First-principles data

r2SCAN gives tetragonal Lu2TaNbO8 (I-4, tetragonal) (remark: doubtful: the cell and its end members may not have kept one structure) a mixing enthalpy with respect to I41/a LuNbO4 and I41/a LuTaO4 of 0.106 meV atom⁻¹.